We ran rev-vdW-DF2 on an ordered monolayer of the phosphonic acid C6H2F5O3P (R-PO(OH)2 → RPO3H* + H*, R = pentafluorophenyl, H* on a surface anion) on bare (-111) surface of the monoclinic polymorph of ZrO2 (3.38 molecules per nm², 3 per cell) (remark: not checked against measurements; protons moved, so the layer isn't quite the equation's product) and found that its ΔE_rxn per molecule (vs uncoated surface + gas, negative if favourable) is -3.37 eV and its area-normalized reaction energy with respect to the uncoated substrate and the vapor (negative values favorable) is -11.4 eV/nm².
When an ordered monolayer of the carboxylic acid C12H24O2 (R-COOH → RCOO* + ½ H2, R = undecyl) on bare Al(111) (3.63 molecules per nm², 1 per cell) is calculated with rev-vdW-DF2 (remark: not checked against measurements; a thicker slab binds a little more weakly), the ΔE_rxn per molecule (vs uncoated surface + gas, negative if favourable) is -2.60 eV and the area-normalized reaction energy with respect to the uncoated substrate and the vapor (negative values favorable) is -9.5 eV/nm².
When an ordered monolayer of the phosphonic acid C8H19O3P (R-PO(OH)2 → RPO3* + H2, R = octyl) on bare Rh(111) (4.6 molecules per nm², 2 per cell) is calculated with rev-vdW-DF2 (remark: not checked against measurements), the ΔE_rxn per molecule (vs uncoated surface + gas, negative if favourable) is -1.38 eV, the area-normalized reaction energy with respect to the uncoated substrate and the vapor (negative values favorable) is -6.3 eV/nm² and the bare-surface work function Φ_0 is 5.46 eV.
When an ordered monolayer of the carboxylic acid C19H38O2 (R-COOH → RCOO* + H*, R = octadecyl, H* on a surface anion) on pristine (1-102) face of the α polymorph of Al2O3 (4.11 molecules per nm², 1 per cell) is calculated with BEEF-vdW on rev-vdW-DF2 geometries (remark: not checked against measurements), the ΔE_rxn per molecule (vs uncoated surface + gas, negative if favourable) is -3.66 eV.
We ran BEEF-vdW on rev-vdW-DF2 geometries on an ordered monolayer of the thiol C11H25NS (R-SH → RS* + H*, R = 11-aminoundecyl, H* on a surface anion) on pristine (10-10) face of GaN (2.43 molecules per nm², 2 per cell) (remark: not checked against measurements) and found that its ΔE_rxn per molecule (vs uncoated surface + gas, negative if favourable) is -3.20 eV.
We ran r2SCAN+rVV10 on rev-vdW-DF2 geometries on an ordered monolayer of the phosphonic acid C12H24F3O3P (R-PO(OH)2 → RPO3H* + ½ H2, R = 12,12,12-trifluorododecyl) on pristine Co(0001) (3.17 molecules per nm², 1 per cell) (remark: not checked against measurements) and found that its ΔE_rxn per molecule (vs uncoated surface + gas, negative if favourable) is -2.80 eV and its bare-surface work function Φ_0 is 5.11 eV.
We ran r2SCAN+rVV10 on rev-vdW-DF2 geometries on an ordered monolayer of the thiol C7H8S (R-SH → RS* + ½ H2, R = benzyl) on pristine Cu(100) (3.94 molecules per nm², 2 per cell) (remark: not checked against measurements; without the metal adatoms that real thiolates bind) and found that its ΔE_rxn per molecule (vs uncoated surface + gas, negative if favourable) is -2.19 eV.
We ran BEEF-vdW on rev-vdW-DF2 geometries on an ordered monolayer of the phosphonic acid C12H27O3P (R-PO(OH)2 → RPO3H* + H*, R = dodecyl, H* on a surface anion) on pristine (10-10) face of AlN (4.32 molecules per nm², 2 per cell) (remark: not checked against measurements; protons moved, so the layer isn't quite the equation's product; the molecules pull a cation off the surface, and may etch it) and found that its ΔE_rxn per molecule (vs uncoated surface + gas, negative if favourable) is -6.02 eV.
We ran BEEF-vdW on rev-vdW-DF2 geometries on an ordered monolayer of the alkyne C8H6 (R-C≡CH → RCC* + ½ H2, R = phenyl) on pristine Pt(111) (5 molecules per nm², 2 per cell) (remark: not checked against measurements; includes a rearrangement of the surface) and found that its ΔE_rxn per molecule (vs uncoated surface + gas, negative if favourable) is -1.00 eV.
When an ordered monolayer of the phosphonic acid C6H7O3P (R-PO(OH)2 → RPO3H* + H*, R = phenyl, H* on a surface anion) on bare tetragonal SrTiO3(001), SrO-ended (4.95 molecules per nm², 3 per cell) is calculated with optB88-vdW on rev-vdW-DF2 geometries (remark: not checked against measurements), the ΔE_rxn per molecule (vs uncoated surface + gas, negative if favourable) is -3.24 eV.
When an ordered monolayer of the alcohol C8H18O (R-OH → RO* + H*, R = octyl, H* on a surface anion) on clean wz-ZnO(10-10) surface (2.98 molecules per nm², 1 per cell) is calculated with BEEF-vdW on rev-vdW-DF2 geometries (remark: not checked against measurements), the ΔE_rxn per molecule (vs uncoated surface + gas, negative if favourable) is -1.58 eV.